DFT results

When the reaction cyclo[CCCCHCHCH]* → CCHCHCHCC* on Mo(321) is calculated with RPBE//rev-vdW-DF2 (remark: the barrier may be too low, as DFT didn't follow the whole path), the reaction barrier measured from the adsorbed reactant is 0.54 eV.
We ran r2SCAN+rVV10//rev-vdW-DF2 on CH3C(C)OH(a) → CH3C(C)O(a) + H(a) on the Rh(111) facet (remark: the same calculation in rev-vdW-DF2 missed its lab check; the slab's lower magnetic state isn't used) and found that its reaction barrier measured from the adsorbed reactant is 0.63 eV.
We ran optB88-vdW//rev-vdW-DF2 on the reaction Al(acac)I* → Al(acac)* + I* on Al-terminated θ-CuAl2(001) (acac: acetylacetonate) (remark: the same calculation in rev-vdW-DF2 missed its lab check; the surface itself rearranges) and found that its reaction barrier measured from the adsorbed reactant is 0.73 eV.
We ran RPBE//rev-vdW-DF2 on the surface reaction CH3N(a) → CH2N(a) + H(a) on the Si termination of hexagonal MoSi2(10-11) and found that its reaction barrier measured from the adsorbed reactant is 0.95 eV.
We ran RPBE//rev-vdW-DF2 on the C–H activation step 1,3-CHD(ad) → c-CH2CHCHCHCHCH(ad) + H(ad) on iridium (111) (chd: 1,3-cyclohexadiene) and found that its reaction barrier measured from the adsorbed reactant is 0.56 eV and its transition-state level on the energy profile, with the gas-phase reactant as zero is -0.25 eV.
We ran r2SCAN+rVV10//rev-vdW-DF2 on the reaction SiCl2CH3* → SiClCH3* + Cl* on Si-terminated TaSi2(10-12) (remark: the same calculation in rev-vdW-DF2 missed its lab check) and found that its reaction barrier measured from the adsorbed reactant is 0.19 eV.
When CH2C(O)CHCCHC(a) → CHC(O)CHCCHC(a) + H(a) on the Ru(0001) facet is calculated with rev-vdW-DF2 (remark: this method missed its lab check), the reaction barrier measured from the adsorbed reactant is 0.81 eV.
When CH3C(O)O(a) → CH2C(O)O(a) + H(a) on the Co(0001) facet is calculated with RPBE//rev-vdW-DF2, the reaction barrier measured from the adsorbed reactant is 1.74 eV.
When the process MoO2(NH3)Cl(a) → MoO2(HCl)(NH2)(a) on a β-Mo2N(001) slab terminated by Mo/N is calculated with r2SCAN+rVV10//rev-vdW-DF2 (remark: the same calculation in rev-vdW-DF2 missed its lab check; only an estimate, as no saddle converged), the reaction barrier measured from the adsorbed reactant is 1.72 eV.